TaCr4NbC6 (Pmmm) | PET-OMat-S (machine-learned potential) (remark: doubtful: the cell and its end members may not have kept one structure) | Ta5NbC6–Cr5NbC6 mixing energy (Pmmm endmembers as reference) 39.75 meV atom⁻¹